Calculated properties

Compound & System & Theory & Remark & Result \\
\hline
O in place of one Si atom 0.4 Å below the Sc-terminated ScSi(010) surface & axes c < a < b, O relaxes off the site & rev-vdW-DF2 & metastable, as a structure with a displaced host atom lies lower & height of O above the clean surface's top atoms 0.94 Å; displacement of O from the lattice site 1.74 Å; distance from O to the nearest Sc 1.94 Å; Bader charge of O -1.26 e; largest displacement of a host atom 0.30 Å \\
a Si dangling bond (backed by three C) near the interface of nitrided SiO2 on the polar faces of 4H-SiC & 0.7 Å into the 4H-SiC from interface 1, the Si face, (0001), of 4H-SiC against nitrided SiO2, total charge +1, reaction: Si-H + H in a bond of the channel → bare Si + H2 & r2SCAN + harmonic transition-state theory & one path at one site in one model; the bonds that change differ from those named; only H's modes are counted; no tunnelling; the same calculation in HSE06 missed its lab check & kinetic isotope effect on the forward rate, hydrogen over deuterium (at 125 °C) 2.6; kinetic isotope effect on the forward rate, hydrogen over deuterium (at 400 °C) 1.9; kinetic isotope effect on the reverse rate, hydrogen over deuterium (at 125 °C) 1.8; kinetic isotope effect on the reverse rate, hydrogen over deuterium (at 400 °C) 1.8 \\
amorphous mixed oxide of indium, gallium and zinc in the atomic proportions 10:1:1 & O atom (bonded to 3 In and 1 Ga; 2.79 Å from the defect) at an O vacancy holding one H (charge -1; as H on metal; the missing O was bonded to 2 In and 1 Ga; nearest metals Ga at 2.0 Å, In at 2.7 Å, In at 3.0 Å, In at 3.1 Å and In at 3.4 Å) & r2SCAN meta-GGA & not checked against measurements; a learned potential made the glass; it may ionize in a larger cell; metals trap two of the electrons, and in HSE06 such forms are almost never as stable as charge +1; includes a lasting rearrangement of the glass; without the cell's charged background, about 0.2 eV higher per unit of positive charge; with the core hole its sign may differ & initial-state O 1s binding-energy shift (relative to its element's mean in the defect-free film) 0.35 eV; initial-state O 1s binding-energy shift (relative to the same atom without the defect) 0.29 eV \\
a-In-Zn-O (cation ratio In:Zn = 1:3) & H atom (neighbours Zn at 1.74 Å (which has 4 O), Zn at 1.76 Å (4 O); nearest O at 2.41 and 2.43 Å) with the most spin in its sphere at interstitial H (charge 0; as H on metal; nearest metals Zn at 1.7 Å, Zn at 1.8 Å, Zn at 2.5 Å, Zn at 2.8 Å and Zn at 2.8 Å) & HSE06 on r2SCAN geometries & a learned potential made the glass; the structure isn't a minimum in HSE06; this form is never the stable one in HSE06 & isotropic ¹H hyperfine coupling 848 MHz; principal ¹H hyperfine value (smallest in size) 846 MHz; principal ¹H hyperfine value (middle in size) 848 MHz; principal ¹H hyperfine value (largest in size) 851 MHz \\
reaction 3 MoCl5(g) + SiCl4(g) + 19/2 H2(g) → Mo3Si(s) + 19 HCl(g) & - & CCSD(T) with measured sublimation enthalpies and rev-vdW-DF2's formation energy of the solid & - & reaction enthalpy at 298 K -1.41 eV \\
bare RuAl(110) & surface Ru atom (bonded to H, 6 Al and 4 Ru, and to C of the adsorbate; level with the adsorbate-free surface's top heavy atom; one of 2 alike) beside intact adsorbed CoCp2, coverage 1.00 per nm² & r2SCAN+rVV10 & partly dissociated, with a bond stretched by over 18%; at best metastable, as a reacted form is lower & bond length Ru-H 1.81 Å; shortest bond length Ru-Al 2.51 Å; longest bond length Ru-Al 2.70 Å; shortest bond length Ru-Ru 2.93 Å; longest bond length Ru-Ru 3.01 Å; bond length Ru-C (to the adsorbate) 2.10 Å \\
Al$_{0.75}$Sc$_{0.25}$N in the flat-layer P6_3/mmc-type hexagonal structure (planarity imposed), cation sites 18.8% occupied by Ge and 6.25% vacant for charge neutrality & cell and ions relaxed to zero stress, single Al$_{24}$Sc$_{12}$Ge$_9$N$_{48}$ SQS cell & HSE06 on r2SCAN+rVV10 geometries & this method missed its lab check & theoretical band gap (counting any defect levels) 3.22 eV \\
amorphous InGaZnO$_4$ (a-InGaZnO$_4$) & In atom (with a share of the trapped electrons; neighbours O at 2.08, 2.13 and 2.15 Å; nearest metal Ga at 2.66 Å; 4.68 Å from the defect) at interstitial H (charge -1; as a hydroxyl; nearest metals Zn at 2.4 Å, Zn at 2.4 Å, Zn at 2.5 Å, In at 2.7 Å and Ga at 2.8 Å) & r2SCAN meta-GGA & not checked against measurements; a learned potential made the glass; metals trap two of the electrons, and in HSE06 such forms are almost never as stable as charge +1; includes a lasting rearrangement of the glass; without the cell's charged background, about 0.2 eV higher per unit of positive charge; with the core hole its sign may differ & initial-state In 1s binding-energy shift (relative to its element's mean in the defect-free film) 0.18 eV; initial-state In 1s binding-energy shift (relative to the same atom without the defect) 0.53 eV \\